Calculated properties

formula & space group & method & electron DOS mass m$_{de}$ [m_e] & 300 K effective density of conduction-band states N$_{C}$ [cm⁻³] & energy separation between the two lowest conduction bands [eV] & hole mass [m_e] & hole DOS mass m$_{dh}$ [m_e] & effective density of states in the valence band at 300 K [cm⁻³] \\
\hline
Br1 Cd1 Cl2 Tl1 & Cmcm & r2SCAN+rVV10 & 1.0 & 2.7e+19 & 1.11 & 2.0 & 3.0 & 1.3e+20 \\